At the optB88-vdW//rev-vdW-DF2 level, CH₃CH₂CH₃(ads) on Al₃Ta(110) with Al termination (remark: the same calculation in rev-vdW-DF2 missed its lab check) shows an adsorption energy, with more negative values meaning stronger binding of -0.35 eV and a formation energy relative to CH₄(g) and H₂(g) of 0.98 eV.

According to r²SCAN molecular dynamics, a struck O lattice atom in HfO₂ (monoclinic baddeleyite structure, axes a < b < c, β = 99°, bonded to 3 Hf, 192-atom cell at 0 K, kicked about 3° off the line of one of its bonds, towards that neighbour, 3° from pointing at a bonded neighbour, 68° from the c axis, on a line that passes 0.1 Å from the Hf atom 2.0 Å ahead) (remark: not checked against measurements) has a stored energy of the relaxed damage for a recoil energy of 35.7 eV of 4.88 eV.

According to ωB97M-V/SMD//B3LYP-D4, the aqueous cleavage of the Si-O bond of SiF3-OB(OH)3⁻ (a cluster model of borosilicate glass) by water (helped by H3PO4) (extra explicit waters: 3, etchant: 1 M, mechanism: associative) (remark: this method missed its lab check) has a Gibbs energy of activation at 25 °C taken as the largest increase from the reactants or any preceding minimum of 26.7 kJ mol⁻¹ and a lg(k/s⁻¹) per bond from Eyring theory at 25 °C and c(etchant) = 1 mol/L of 8.1.

According to r²SCAN-D4//ωB97X-D3(BJ), the gas-phase dissociative ionization e⁻ + Si(nBu)F2 → Si(nBu)F + F⁺ + 2 e⁻ (remark: not checked against measurements) has a thermodynamic threshold energy at 0 K of 23.00 eV.